First-principles data

## O-deficient, Gd-doped monoclinic HfO$_2$ (P21/c), 6.25% of cation sites holding Gd and 1.56% of O sites empty for charge neutrality, clamped to the polar phase's (001) plane at +3% biaxial strain, in its own lowest orientation, one quasi-random Hf30Gd2O63 cell
GGA-PBEsol results
remark: not checked against measurements
total energy relative to the ferroelectric orthorhombic (Pca2_1) film: -110.9 meV per formula unit

## polar o-Hf$_{0.5}$Zr$_{0.5}$O$_2$ with 3.12% of the cations replaced by Sr and 1.56% of the O sites left vacant as compensation, clamped to the polar phase's (111) plane at +3% biaxial strain, in its own lowest orientation, one quasi-random Zr16Hf15SrO63 cell
HSE06 on r2SCAN+rVV10 geometries results
remark: not checked against measurements
total energy relative to the ferroelectric orthorhombic (Pca2_1) film: 0.0 meV per formula unit